formula & symmetry & system & method & remark & result \\
\hline
LaNi$_3$GaB (lanthanum nickel gallium boride) & P$\bar{3}$1m & neutral Ni antisite on the Ga site, 36-atom host supercell & OFR2 & - & DOS within ~0.4 eV of E$_F$ 0.580 states/eV per atom \\
Sn$_3$Ge$_4$ (tin germanide) & P1 & - & r²SCAN & - & DOS within ~0.4 eV of E$_F$ 0.077 states/eV per atom \\
MoWGeSi$_3$ & P4mm & neutral Mo antisite on the W site, 24-atom host supercell & DFT-LDA & - & DOS within ~0.4 eV of E$_F$ 0.157 states/eV per atom \\
intermetallic ZrPt$_6$Zn$_5$ & C2/m & neutral vacancy on the Zn sublattice (site 1 of 3), 36-atom host supercell & GGA-PBEsol & doubtful & DOS within ~0.4 eV of E$_F$ 0.259 states/eV per atom \\
Ba$_2$Pt$_4$Ga$_3$Sb (barium platinum gallium antimonide) & C222 & - & rMS-RPBEl & - & DOS within ~0.4 eV of E$_F$ 0.413 states/eV per atom \\
Hf$_8$CN$_7$ & P2/m & - & HISS & - & DOS within ~0.4 eV of E$_F$ 0.168 states/eV per atom \\
Ba$_3$Ni$_2$O$_6$ (barium nickel oxide) & I4/mmm & - & GGA-PBEsol & - & DOS within ~0.4 eV of E$_F$ 0.626 states/eV per atom; spin polarization P close to the Fermi level 2.89 %; G$_H$ 50.40 GPa; VRH Young's modulus 131.1 GPa; c$_{11}$ 170.3 GPa; c$_{12}$ 104.1 GPa \\
SrLa$_2$InN (strontium lanthanum indium nitride) & P4/mmm & neutral La antisite on the Sr site, 30-atom host supercell & HSE & - & DOS within ~0.4 eV of E$_F$ 0.351 states/eV per atom \\